{"formula": "Mg2PI", "sg": "R3m", "xc": "DFT-PBEsol", "remark": "doubtful", "hole conductivity effective mass (directional harmonic mean) [m0]": 0.427}
{"formula": "vacancy-ordered double perovskite cesium hexachlorostannate", "case": "+2.4% uniaxial strain parallel to [001]", "xc": "DFT-PBEsol", "remark": "doubtful", "hole conductivity effective mass (directional harmonic mean) [m0]": 1.646}
{"formula": "CuPt-ordered GaAlAs2", "sg": "R3m", "xc": "GLLB-SC", "hole conductivity effective mass (directional harmonic mean) [m0]": 0.181}
{"formula": "CuAlAsCl", "sg": "R3m", "xc": "DFT-PBEsol", "hole conductivity effective mass (directional harmonic mean) [m0]": 0.329}
{"formula": "ordered Mg0.5Cd0.5Ga2O4", "sg": "F-43m", "xc": "DFT-PBE", "remark": "doubtful", "hole conductivity effective mass (directional harmonic mean) [m0]": 3.552}
{"formula": "aluminum gallium nitride AlGa5N6", "sg": "P-6m2", "xc": "PBE+D3(BJ)", "remark": "doubtful", "hole conductivity effective mass (directional harmonic mean) [m0]": 1.787}
{"formula": "CdSn3O4", "sg": "P4mm", "xc": "DFT (LDA)", "hole conductivity effective mass (directional harmonic mean) [m0]": 1.013}
{"formula": "ordered ZnS0.5Se0.5", "sg": "P3m1", "case": "-0.8% (0001) biaxial strain", "xc": "DFT (LDA)", "hole conductivity effective mass (directional harmonic mean) [m0]": 0.333}
{"formula": "ordered LiTa0.5Nb0.5O3", "sg": "C2", "xc": "DFT (LDA)", "remark": "doubtful", "hole conductivity effective mass (directional harmonic mean) [m0]": 1.429}
{"formula": "ordered Rb0.5K0.5CdF3", "sg": "P4/mmm", "xc": "DFT-PBEsol", "remark": "doubtful", "hole conductivity effective mass (directional harmonic mean) [m0]": 0.956}
{"formula": "ordered Hf0.5Zr0.5Se2", "sg": "P2_1/m", "case": "uniaxial ε_[100] = -3%, ε⊥ = 0", "xc": "DFT-PBEsol", "hole conductivity effective mass (directional harmonic mean) [m0]": 0.255}
{"formula": "monoclinic zirconia", "xc": "AM05", "remark": "doubtful", "hole conductivity effective mass (directional harmonic mean) [m0]": 2.551}
{"formula": "ordered Hf0.5Zr0.5SiO4", "sg": "I-4m2", "case": "-4.5% (110) biaxial strain", "xc": "DFT (r2SCAN)", "hole conductivity effective mass (directional harmonic mean) [m0]": 2.721}
{"formula": "scandium lead tantalum oxide ScPb2TaO6", "sg": "Amm2", "xc": "DFT-PBE", "hole conductivity effective mass (directional harmonic mean) [m0]": 0.599}
{"formula": "MgCd5S3Se3", "sg": "P3m1", "xc": "DFT-PBEsol", "hole conductivity effective mass (directional harmonic mean) [m0]": 0.274}
{"formula": "paraelectric antimony sulfoiodide", "case": "uniaxial ε_[010] = +2.4%, ε⊥ = 0", "xc": "r2SCAN+D3(BJ)", "remark": "doubtful", "hole conductivity effective mass (directional harmonic mean) [m0]": 0.589}
{"formula": "ordered Mg0.25Cd0.25Zn0.5O", "sg": "Pmm2", "xc": "DFT (LDA)", "remark": "doubtful", "hole conductivity effective mass (directional harmonic mean) [m0]": 0.567}
{"formula": "AlB3N4", "sg": "Imm2", "case": "under 3 GPa pressure", "xc": "GFN1-xTB (tight binding)", "remark": "doubtful", "hole conductivity effective mass (directional harmonic mean) [m0]": 1.316}
{"formula": "ordered Ge0.5Si0.5O2", "sg": "C2", "case": "under 12 GPa pressure", "xc": "DFT (LDA)", "hole conductivity effective mass (directional harmonic mean) [m0]": 2.702}
{"formula": "ordered In0.5Ga0.5S0.375Se0.625", "sg": "P3m1", "case": "sheared by +4.5% between the [1-100] and [0001] axes", "xc": "RPBE+D3", "remark": "doubtful", "hole conductivity effective mass (directional harmonic mean) [m0]": 0.279}
{"formula": "ordered Sn1.5Ge0.5SiN4", "sg": "Pm", "case": "uniaxial ε_[001] = +2%, ε⊥ = 0", "xc": "DFT-PBE", "remark": "doubtful", "hole conductivity effective mass (directional harmonic mean) [m0]": 2.101}
{"formula": "CdF2", "sg": "P3121", "xc": "DFT (LDA)", "hole conductivity effective mass (directional harmonic mean) [m0]": 1.642}
{"formula": "tantalum pentoxide", "sg": "Cmmm", "xc": "DFT-PBEsol", "hole conductivity effective mass (directional harmonic mean) [m0]": 2.160}
{"formula": "chromium aluminum oxide CrAl3O6", "sg": "R3", "case": "under 1.5 GPa pressure", "xc": "SCAN", "remark": "doubtful", "hole conductivity effective mass (directional harmonic mean) [m0]": 4.956}
{"formula": "hexagonal cadmium selenide", "case": "+2.4% (0001) biaxial strain", "xc": "DFT (r2SCAN)", "hole conductivity effective mass (directional harmonic mean) [m0]": 0.243, "E_strain [meV atom⁻¹]": 7.836, "⟨σ∥⟩ (tension positive) [GPa]": 1.904, "measured": "unstrained CdSe (P63mc): hole mass 0.6 m_e (density-of-states)"}
{"formula": "PbBPF10", "sg": "P-62m", "xc": "DFT-PBE", "remark": "doubtful", "hole conductivity effective mass (directional harmonic mean) [m0]": 5.138}
{"formula": "niobium sulfide Nb2S5", "sg": "C2", "xc": "DFT-PBE", "remark": "doubtful", "hole conductivity effective mass (directional harmonic mean) [m0]": 0.976}
{"formula": "B1 magnesium oxide", "case": "under biaxial strain of +2.4% in the (001) plane, other dimensions fixed", "xc": "DFT (LDA)", "hole conductivity effective mass (directional harmonic mean) [m0]": 0.828, "E_strain [meV atom⁻¹]": 12.25, "⟨σ∥⟩ (tension positive) [GPa]": 8.305}
{"formula": "GaY2BN4", "sg": "Pm", "xc": "DFT (r2SCAN)", "remark": "doubtful", "hole conductivity effective mass (directional harmonic mean) [m0]": 0.692}
{"formula": "ordered Hf0.5Zr0.5O2", "sg": "Pc", "case": "-4.5% (001) biaxial strain", "xc": "DFT-PBEsol", "remark": "doubtful", "hole conductivity effective mass (directional harmonic mean) [m0]": 1.361}
{"formula": "lithium antimonide", "sg": "Fm-3m", "case": "-2.4% (111) biaxial strain", "xc": "GLLB-SC", "hole conductivity effective mass (directional harmonic mean) [m0]": 0.318}
{"formula": "ordered Hf0.5Zr0.25Ti0.25O2", "sg": "I-42m", "case": "+1.6% uniaxial strain parallel to [100]", "xc": "DFT-PBE", "hole conductivity effective mass (directional harmonic mean) [m0]": 1.721, "E_strain [meV atom⁻¹]": 1.568, "uniaxial stress σ (positive in tension) [GPa]": 3.270}